r2SCAN+rVV10 gives RhTeCl (C2/m) a net magnetic moment μ of 0.00 Bohr magnetons per atom. r2SCAN meta-GGA gives YLi$_4$Cl$_5$ (P6$_3$/mmc) an atomic volume of 17.9 Å3/atom. r2SCAN+U gives HfCrRbF$_7$ (C2/m) a crystallographic density D$_x$ of 4.98 g/cm3 and a formation energy ΔE$_{cp}$ relative to the most competing phases of 17 meV/atom. r2SCAN+U gives LiCoSbO4 (Imma) an atomic volume of 11.1 Å3/atom. r2SCAN+U gives MnBeF$_4$ (I$\bar{4}$2m) a crystallographic density D$_x$ of 3.72 g/cm3. r2SCAN meta-GGA gives Cd$_6$Ba$_2$Li$_{11}$ (R$\bar{3}$m) an atomic volume of 23.5 Å3/atom. r2SCAN+U predicts that MnFeO(AsO4) (C2/c) has a net magnetic moment μ of 0.00 Bohr magnetons per atom. r2SCAN+rVV10 gives UThSb$_2$As$_2$ (I4/mmm) a crystallographic density D$_x$ of 9.33 g/cm3, a formation energy ΔE$_{cp}$ relative to the most competing phases of 25 meV/atom, a cohesive energy E$_c$ of 4.95 eV atom⁻¹ and a density of states at the Fermi level of 0.26 per eV per atom. r2SCAN meta-GGA gives Pd4Pt3Cu4 (C2/m) an atomic volume of 13.9 Å3/atom. HSE06 hybrid DFT predicts that Mg$_3$Ca$_3$Sb$_4$ (R$\bar{3}$m) has a theoretical electronic band gap of 0.80 eV. r2SCAN+U gives Co$_2$F$_3$ (R$\bar{3}$c) a maximum local moment m$_{max}$ of 2.29 μB, a saturation magnetization of 0.00 T and an energy gain of the FM state over the most stable alternative spin configuration of -6 meV per magnetic atom. G0W0 with the Wannier-Mott model (from r2SCAN) gives Ca$_2$PN$_3$ (Cmce) a lowest direct exciton energy (G0W0+BSE) of 4.44 eV. DFT (PBE) predicts that Ti$_5$B$_2$C$_4$ (R$\bar{3}$m) has a crystallographic density D$_x$ of 4.78 g/cm3, a cohesive energy E$_c$ of 7.28 eV atom⁻¹ and a density of states at the Fermi level of 0.16 per eV per atom. DFT (PBEsol) gives Ti6RhGe (F4132) a formation energy from the elements of -0.49 eV atom⁻¹. r2SCAN meta-GGA gives V3PtC (Pm-3m) a G of 138.9 GPa and a modulus of elasticity in tension of 346 GPa. DFT (PBE) gives Ge3B4O8Te4 (I-4) a net magnetic moment μ of 0.00 Bohr magnetons per atom.